Calculated properties

According to r²SCAN, InYSn2 (P4/mmm) has a formation energy of -0.47 eV per atom.